compound  system  functional  remark  energy of the transition state less that on the clean surface, both relative to the gas [eV]
the reaction Ru(PhEt)(chd)* → Ru(chd)* + PhEt* on Ru(10-15) precovered with 5.9 CO per nm²  1.69 nm² cell, PhEt: ethylbenzene, chd: 1,3-cyclohexadiene  optB88-vdW//rev-vdW-DF2  the same calculation in rev-vdW-DF2 missed its lab check on clean surfaces' barriers; the clean surface's value is doubtful  1.08
HCOOH(a) → HCO(a) + OH(a) on chlorine-precovered iridium (111) at 7.8 Cl nm⁻²  in-plane cell area 1.03 nm²  RPBE//rev-vdW-DF2  the layer rearranges into a higher form than its reference, and a lower one may exist; the search may have missed a lower arrangement of the layer; it binds differently on the clean surface  1.60
reaction Rh(acac)(cod)* → Rh(CH3C(O)CHC(CH2)O)(cod)* + H* on Rh(211) precovered with 11.2 B per nm²  1.78 nm² cell, acac: acetylacetonate, cod: 1,5-cyclooctadiene  r2SCAN+rVV10//rev-vdW-DF2  the same calculation in rev-vdW-DF2 missed its lab check on clean surfaces' barriers; the surface itself rearranges; the clean surface was searched harder than the layer; the slab's lower magnetic state isn't used; it binds differently on the clean surface  0.84
MoO2F2* dissociation to MoOF2* + O* on F/Mo(110) with 10.7 F atoms/nm²  in-plane cell area 1.12 nm²  r2SCAN+rVV10//rev-vdW-DF2  the same calculation in rev-vdW-DF2 missed its lab check on clean surfaces' barriers; the layer has a lower arrangement that the search missed; the layer rearranges into a higher form than its reference, and a lower one may exist; the clean surface was searched harder than the layer; only an estimate, as no saddle converged  0.97
reaction H2* → 2 H* on Ru/Si-terminated CsCl-type RuSi(110) precovered with 14.4 Si per nm²  in-plane cell area 0.97 nm²  optB88-vdW//rev-vdW-DF2  the same calculation in rev-vdW-DF2 missed its lab check on clean surfaces' barriers; it binds differently on the clean surface  0.98
MoOCl4(ads) → MoCl4(ads) + O(ads) on Si-terminated tetragonal MoSi2(112), CH3-precovered at 6.5 nm⁻²  in-plane cell area 1.24 nm²  r2SCAN+rVV10//rev-vdW-DF2  the same calculation in rev-vdW-DF2 missed its lab check on clean surfaces' barriers; the layer has a lower arrangement that the search missed; the saddle has no imaginary mode on a rigid slab; the surface itself rearranges; the layer rearranges into a higher form than its reference, and a lower one may exist; may include a further rebuilding of the surface; the clean surface's value is doubtful  2.84